With HSE06 on r²SCAN geometries, we obtain for an O atom (bonded to 2 In and 1 Zn; 3.81 Å from the defect) at interstitial H (charge +1; as a hydroxyl; nearest metals In at 2.4 Å, In at 2.6 Å, Zn at 2.8 Å, Zn at 2.8 Å and Ga at 2.8 Å) in amorphous InGaZnO4 generated with a cooling rate of 270 K/ps (remark: such values missed their lab check; a learned potential made the glass) a C_Q (e²qQ/h) of ¹⁷O of 5.85 MHz.